Calculated properties

When HfPdPb intermetallic (F-43m) is calculated with r2SCAN, the density is 12.45 g/cm³, the mean distance to the nearest neighbour is 2.773 Å, the lattice constant a is 6.403 Å and the mean distance from the Pd site to its 8 nearest neighbours is 2.773 Å.
We ran r2SCAN on Ti3Fe2Ga3 intermetallic (P-62m) and found that its density is 6.785 g/cm³, its mean distance to the nearest neighbour is 2.528 Å, its lattice constant a is 6.638 Å, its lattice constant c is 2.979 Å and its mean distance from the Fe site to its 9 nearest neighbours is 2.522 Å.
When YAlSbAsO8 (I-4m2) is calculated with r2SCAN, the density is 5.013 g/cm³, the mean distance to the nearest neighbour is 1.825 Å, the lattice constant a is 6.662 Å, the lattice constant c is 6.577 Å and the mean distance from the Al site to its 4 nearest neighbours is 1.944 Å.
We ran r2SCAN on Cu7Sn intermetallic (Fm-3m) and found that its density is 9.162 g/cm³, its mean distance to the nearest neighbour is 2.623 Å, its lattice constant a is 7.420 Å and its mean distance from the Cu site to its 12 nearest neighbours is 2.623 Å.
When Au2TiAl intermetallic (P4/mmm) is calculated with r2SCAN, the density is 11.81 g/cm³, the mean distance to the nearest neighbour is 2.757 Å, the lattice constant a is 3.050 Å, the lattice constant c is 7.081 Å and the mean distance from the Ti site to its 14 nearest neighbours is 3.013 Å.
When NiAu3In2 (P-3m1) is calculated with r2SCAN, the density is 13.79 g/cm³, the mean distance to the nearest neighbour is 2.769 Å, the lattice constant a is 4.601 Å, the lattice constant c is 5.775 Å and the mean distance from the Au site to its 14 nearest neighbours is 3.055 Å.
When Zr4NiCu (Cmmm) is calculated with r2SCAN, the density is 7.139 g/cm³, the mean distance to the nearest neighbour is 2.820 Å, the lattice constant a is 4.535 Å, the lattice constant b is 11.01 Å, the lattice constant c is 4.537 Å and the mean distance from the Ni site to its 12 nearest neighbours is 2.950 Å.
We ran r2SCAN on W3NbSi2C6 (P3m1) and found that its density is 8.774 g/cm³, its mean distance to the nearest neighbour is 1.972 Å, its lattice constant a is 3.155 Å, its lattice constant c is 16.97 Å and its mean distance from the Nb site to its 4 nearest neighbours is 2.077 Å.